DFT results

formula  space group  case  functional  result
Pb6SSe5  C2/m  -1% biaxial strain in the (100) plane  HSE06  maximum distance from Se to its first-shell neighbors 3.114 Å; (100) out-of-plane strain 0.997 %
tetragonal Al2 Ir1 Ru3 Ti2  P4/mmm  -  PET-OMAD-S (machine-learned potential)  V/N 13.6 Å³/atom